formula & space group & case & measured & method & remark & result \\
\hline
trigonal CoNiV₂Sb₄ & P3̄m1 & +1.5% biaxial strain in the (0001) plane, other dimensions held & - & DFT (r2SCAN) & doubtful: the average over energy may be far from the value at the Fermi level itself, and can even change the other way & N(E) within ~0.2 eV of EF 0.776 states/eV per atom \\
alpha-CO & P213 & - & a = 5.641 Å (cubic), density 1.05 g/cm³ (solid, corrected to 0 K) & HSE06+D3 & - & unit-cell parameter a 5.609 Å; ρ_calc 1.054 g cm⁻³; average nearest-neighbor distance ⟨dNN⟩ 1.131 Å; d_min(C–first shell) 1.131 Å; first-shell C bond distance (max.) 1.131 Å \\
Cs3RbSe2 & Fmmm & - & - & hybrid DFT (HSE06) & - & E_form -1.2 eV per atom \\
tetragonal In₄Al₂Sb₃As₃ & P4̄m2 & - & - & hybrid DFT (HSE06) & - & calculated min. direct gap 0.391 eV; median energy of optical transitions 3.931 eV \\
trigonal CaIrAlO₆ & P3̄1c & - & - & DFT (r2SCAN) & - & ρ_calc 5.375 g cm⁻³; average nearest-neighbor distance ⟨dNN⟩ 1.942 Å; unit-cell parameter a 5.012 Å; lattice parameter c 10.09 Å; average Ca-site bond length (6 nearest neighbors) 2.366 Å \\
monoclinic Ge₅Se₇ & C2/m & - & - & DFT (PBEsol) & - & N(E) within ~0.4 eV of EF 0.351 states/eV per atom \\
trigonal Nb₂Co₄Si₃ & P3̄m1 & - & - & SevenNet-l3i5 (machine-learned potential) & doubtful: it relaxed to a cell whose proportions differ from the given one's by over 8% & cell volume per atom 13 Å³ per atom \\
orthorhombic Cu₂ZnTiTe₄ & Aem2 & - & - & vdW-DF2 & - & magnetic moment per atom 0.0 μ_B/atom \\